With DFT (PBEsol), we obtain for orthorhombic In₂NAs [Pmc2₁] a density of states within about 0.4 eV of the Fermi level of 0.094 states/eV per atom.
Calculations on a neutral vacant Ag site in tetragonal AgNiCa₂C [P4/mmm] (supercell size: 30 atoms) with rev-vdW-DF2 yield a density of states within about 0.4 eV of the Fermi level of 0.419 states/eV per atom.
With DFT (r2SCAN), we obtain for neutral Ge on the Au site in tetragonal AuZrGe₂ [P4/mmm] (supercell size: 32 atoms) a density of states within about 0.4 eV of the Fermi level of 0.431 states/eV per atom.
With hybrid DFT (HSE06), we obtain for neutral Si on the Sn site (site 4 of 5) in monoclinic Si₆GeSn₅ [Cm] (supercell size: 36 atoms) a density of states within about 0.4 eV of the Fermi level of 0.053 states/eV per atom.
With DFT (r2SCAN), we obtain for P substituting for N (next to 6 Zr) in HfZr3N4 [P4/mmm] (1 in 16) a density of states within about 0.4 eV of the Fermi level of 0.331 states/eV per atom.
Calculations on a neutral Ga vacancy (next to 1 N) in Ga3N2P [P3m1] (24-atom cell) with hybrid DFT (HSE06) yield a density of states within about 0.4 eV of the Fermi level of 0.132 states/eV per atom.
With DFT (r2SCAN), we obtain for neutral Mg on the Rh site in monoclinic PtRhMg₆ [C2/m] (supercell size: 32 atoms) a density of states within about 0.4 eV of the Fermi level of 0.332 states/eV per atom.
Calculations on I substituting for Te in La3RuTe [C2/m] (1 in 6) with vdW-DF2 (remark: doubtful: the cells may differ in a second way, such as a distortion that only some of them made, so their differences needn't come from the stated change) yield a density of states within about 0.4 eV of the Fermi level of 0.759 states/eV per atom.
Calculations on a neutral P self-interstitial in trigonal Cu₄Ba₃P₄ [P-3m1] (supercell size: 33 atoms) with SOGGA yield a density of states within about 0.4 eV of the Fermi level of 0.324 states/eV per atom.
Calculations on a Cu-for-Pd substitution in tetragonal Al₄Ga₂PdLa [P4/mmm] (on 1 of 4 sublattice sites) with DFT (PBEsol) yield a density of states within about 0.4 eV of the Fermi level of 0.237 states/eV per atom.
Calculations on In substituting for Sn in Ba3LaSn2O9 [P-3m1] (1 in 4) with hybrid DFT (HSE06) yield a density of states within about 0.4 eV of the Fermi level of 0.484 states/eV per atom.
Calculations on cubic PtMoHf₂ [Fm-3m] with DFT (LDA) yield a density of states within about 0.4 eV of the Fermi level of 0.440 states/eV per atom.
Calculations on a Bi-for-Si substitution in trigonal TaSi₂ [P3₁12] (on 1 of 18 sublattice sites) with DFT (PBEsol) yield a density of states within about 0.4 eV of the Fermi level of 0.315 states/eV per atom.
With DFT (PBEsol), we obtain for neutral Sc on the Sn site in hexagonal Sn₃Sc₁₀Sb₃ [P-62m] (supercell size: 32 atoms) a density of states within about 0.4 eV of the Fermi level of 0.986 states/eV per atom.
With MS1, we obtain for a neutral vacant Cu site (next to 4 Al, 7 Cu and 3 Ru) in trigonal Al₃Cu₇Ru₂ [P3m1] (supercell size: 36 atoms) a density of states within about 0.4 eV of the Fermi level of 0.487 states/eV per atom.
With HISS, we obtain for a Ge-for-Si substitution in tetragonal Rh₅Sc₂B₂Si [P4/mbm] (on 1 of 4 sublattice sites) a density of states within about 0.4 eV of the Fermi level of 0.158 states/eV per atom.
Calculations on Co2SiGe [Cm] with r²SCAN+rVV10 yield a density of states within about 0.4 eV of the Fermi level of 0.571 states/eV per atom.
Calculations on a neutral vacant Ru site (site 1 of 2) in rhombohedral Ru₂BiScO₆ [R3] (supercell size: 30 atoms) with DFT (PBEsol) (remark: doubtful: the average over energy may be far from the value at the Fermi level itself, and can even change the other way) yield a density of states within about 0.4 eV of the Fermi level of 0.633 states/eV per atom.
Calculations on a Sn-for-Ti substitution in NiAs-type TiSe (on 1 of 18 sublattice sites) with GFN1-xTB (tight binding) yield a density of states within about 0.4 eV of the Fermi level of 3.673 states/eV per atom.
Calculations on a N-for-O substitution (next to 1 Ti) in tetragonal Ti₂Sr₃O₆ [I4/mmm] (doped with 16.7% nitrogen) with hybrid DFT (HSE06) yield a density of states within about 0.4 eV of the Fermi level of 0.151 states/eV per atom.
With DFT (r2SCAN), we obtain for a neutral vacant C site (site 3 of 4) in monoclinic V₃Ti₅C₄ [Cm] (supercell size: 36 atoms) a density of states within about 0.4 eV of the Fermi level of 0.741 states/eV per atom.
With optB88-vdW, we obtain for a Cu-for-Ag substitution (site 2 of 3) in hexagonal Ag₅Pt [P-6m2] (on 1 of 20 sublattice sites) (remark: doubtful) a density of states within about 0.4 eV of the Fermi level of 0.350 states/eV per atom.
Calculations on a Ga-for-In substitution (12-fold site) in hexagonal In₄Rh₂Sc₃ [P-6] (on 1 of 12 sublattice sites) with hybrid DFT (HSE06) yield a density of states within about 0.4 eV of the Fermi level of 0.407 states/eV per atom.
With DFT (PBEsol), we obtain for a neutral vacant S site in tetragonal InSc₈S₄ [I4/m] (supercell size: 26 atoms) a density of states within about 0.4 eV of the Fermi level of 0.785 states/eV per atom.